{"formula": "A15 Nb3Pt", "sg": "Pm-3n", "case": "+2% biaxial strain in the (001) plane", "xc": "r2SCAN", "near-Fermi-level density of states (DOS, window half-width ≈ 0.2 eV) [states/eV per atom]": 1.215, "strain energy per atom [meV atom⁻¹]": 17.81, "average in-plane stress (tensile positive) [GPa]": 8.322}
{"formula": "tetragonal BaNi2AsSb", "sg": "I4mm", "xc": "PBEsol", "near-Fermi-level density of states (DOS, window half-width ≈ 0.2 eV) [states/eV per atom]": 0.700}
{"formula": "tetragonal W6RhPt", "sg": "P4/mmm", "xc": "PBEsol+SOC", "near-Fermi-level density of states (DOS, window half-width ≈ 0.2 eV) [states/eV per atom]": 0.891}
{"formula": "AgCuAl3", "sg": "Cm", "case": "+0.8% uniaxial strain along [100]", "xc": "PBEsol", "near-Fermi-level density of states (DOS, window half-width ≈ 0.2 eV) [states/eV per atom]": 0.323, "strain energy per atom [meV atom⁻¹]": 0.218, "uniaxial stress (tension positive) [GPa]": 0.533}